First-principles data

Formula, Space group, Functional, Remark, Result
monoclinic Sr2LaRuO6, "P21, #4", a study of an altermagnet's splitting in HSE06 (with r2SCAN's k-mesh correction), from a coarse k-mesh, mean altermagnetic splitting in HSE06 0.021 eV
orthorhombic UFeB2, "Pnma, #62", DFT (r2SCAN), -, volume 11.2 Å³/atom
cubic PrMnNi4, "F-43m, #216", DFT (r2SCAN), 4f moments left out, largest atomic moment 4.23 μB; magnetisation 0.78 T; size of the spin polarisation at Fermi level 71 %; lead of parallel spins over the best other order 34 meV per magnetic atom
rhombohedral K5AuSb2, "R-3m, #166", DFT (r2SCAN), -, volume 36.7 Å³/atom